Calculated properties

Crystal; System; Functional; Remark; Result
V_O defect in the interface region of a-Al2O3 on a-InGaZn4O7; z = 2.6 Å into a-InGaZn4O7 (z = 0 at interface 2), bonding neighbors: 3 In; hybrid DFT (HSE06); one site in one model; "net spin polarization N↑ − N↓ in charge state +1 1 Bohr magnetons; d(In–In), shortest across the vacancy in the +1 charge state 3.19 angstrom; largest atomic Hirshfeld spin population, on In, charge state +1 0.17 Bohr magnetons"
CH3CHCH2(ads) → CH3CHCH(ads) + H(ads) on the Mo(111) surface; -; RPBE//rev-vdW-DF2; not checked against measurements; reaction energy E_rxn, non-interacting separate adsorbates -0.13 eV
β-Si3N4(0001) surface terminated with 6.0 NH2 and 6.0 NH per nm²; "band of the bend of NH bonded to two Si (the higher in wavenumber of 2 such; one mode per cell) at the reacting site before the step N-H* + SiMe2(NMe2)2 → N-SiMe2(NMe2)* + HNMe2, 1.5 nm² supercell"; r2SCAN+rVV10; not checked against measurements; I_IR per cell (E ⊥ surface) 9.2 km/mol
free pair of neutral molybdenum and bismuth atoms; ΔE = E_pair − ΣE_atom, lowest electronic state identified; scalar-relativistic MP2; not checked against measurements; "interaction energy at a separation of 0.5 Å 3990.4 eV; interaction energy at a separation of 0.6 Å 2217.6 eV; interaction energy at a separation of 0.7 Å 1296.1 eV; interaction energy at a separation of 0.8 Å 772.3 eV; interaction energy at a separation of 0.9 Å 475.0 eV; interaction energy at a separation of 1 Å 303.1 eV"